{"formula": "titania", "sg": "P3221", "case": "ε_[1-100] = +0.8%, uniaxial", "xc": "r2SCAN", "remark": "doubtful", "hole mass (harmonic mean over directions) [m_e]": 1.741, "measured": "unstrained TiO2 (anatase, I41/amd): hole mass 0.8 m_e"}
{"formula": "hafnium orthosilicate", "sg": "I41/amd", "case": "ε_[100] = +3.6%, uniaxial", "xc": "HSE06@PBE", "calculated band gap [eV]": 7.14, "measured": "unstrained HfSiO4 (amorphous): band gap 6.0 eV"}
{"formula": "InTe", "case": "sheet", "xc": "HSE06", "ionization potential [eV]": 5.82}
{"formula": "GaTe", "case": "sheet", "xc": "PBEsol", "lattice constant a [Å]": 4.051, "mean distance to the nearest neighbour [Å]": 2.551, "height between the outermost atoms [Å]": 4.990, "shortest distance from Te to its first shell of neighbours [Å]": 2.664, "longest distance from Te to its first shell of neighbours [Å]": 2.664}